Calculated properties

Pb substituting for In (site 5 of 6) in Au5In6Sb4 (P1) (1 in 12) was studied in r²SCAN, where its substitutional energy equals 0.33 eV.
A vanadium-for-Zr substitution in tetragonal intermetallic ZrTiZnGa (I-4m2) (1/8 substitution) was studied in MACE-MPA-0 (machine-learned potential), where its substitutional energy equals 0.75 eV.
Within HSE06, a Cl-for-S substitution (site 4 of 4) in orthorhombic Pb6SnS7 (lead tin sulfide) (Immm) (1/14 substitution) (remark: doubtful: it includes the strain energy of another functional's geometry) is found to have a substitutional energy of 0.04 eV.
Within HSE06, an O-for-S substitution in stannite-type copper zinc tin sulfide (1/16 substitution) (remark: doubtful: it includes the strain energy of another functional's geometry) is found to have a substitutional energy of -0.40 eV.